Computed values

BaIr4Se8 (C2/m) by r²SCAN → effective mass of electrons 1.00 m₀
NaCrSnS4 (Pm) by r²SCAN → effective mass of electrons 0.65 m₀
InPSe₂S₂ (P1, triclinic) by r²SCAN+rVV10 → effective mass of electrons 1.10 m₀
K₂ZnTe₂ (Ibam, orthorhombic) by r²SCAN+rVV10 → effective mass of electrons 0.85 m₀
KPdH₂Cl₈ (P1̄, triclinic) by r²SCAN+rVV10 → effective mass of electrons 6.40 m₀
W2MoSe6 (P-6m2) by r²SCAN+rVV10 → effective mass of electrons 0.74 m₀
Al₃BC (P6₃/mmc, hexagonal) by r²SCAN → effective mass of electrons 0.27 m₀
Lu3Al5O12 (Ia-3d) by r²SCAN → effective mass of electrons 1.00 m₀
CsNaTcBr6 (P-31c) by r²SCAN+rVV10 → effective mass of electrons 13.00 m₀
CaLaNS (R3m) by r²SCAN → effective mass of electrons 0.64 m₀
C10H12N4O2SZn (P-1) by r²SCAN+rVV10 → effective mass of electrons 6.40 m₀
Rb₂Pd(NO₂)₂Cl₂ (Cmce, orthorhombic) by r²SCAN → effective mass of electrons 2.50 m₀
BiIn2Te4 (I4/m) by r²SCAN+rVV10 → effective mass of electrons 0.61 m₀
Cs2AuNbS4 (Fddd) by r²SCAN+rVV10 → effective mass of electrons 2.00 m₀
BaLaNiTe₃ (Cmcm, orthorhombic) by r²SCAN+rVV10 → effective mass of electrons 1.60 m₀
Rb₂AgMgCl₅ (Cmc2₁, orthorhombic) by r²SCAN+rVV10 → effective mass of electrons 0.49 m₀
AgAsBr₄ (C2/c, monoclinic) by r²SCAN+rVV10 → effective mass of electrons 1.70 m₀
RbTlAu2Se2 (Amm2) by r²SCAN+rVV10 → effective mass of electrons 0.55 m₀
Cs2Rb3OsO6 (C2/m) by r²SCAN → effective mass of electrons 2.80 m₀
Ba3Cu2O4F2 (I4/mmm) by r²SCAN → effective mass of electrons 0.86 m₀
PbS (P21/m) by r²SCAN+rVV10 → effective mass of electrons 0.28 m₀ [measured: PbS (Fm-3m): electron mass 0.16 m_e (300 K, n-type, 1-17e17 cm-3, apparent Faraday mass assuming spherical energy surfaces, Faraday rotation)]
K₂U₂O₇ (P2₁/c, monoclinic) by r²SCAN → effective mass of electrons 5.60 m₀
CsSeS (P1̄, triclinic) by r²SCAN+rVV10 → effective mass of electrons 1.20 m₀
NbN₂F₅ (Imm2, orthorhombic) by r²SCAN+rVV10 → effective mass of electrons 5.10 m₀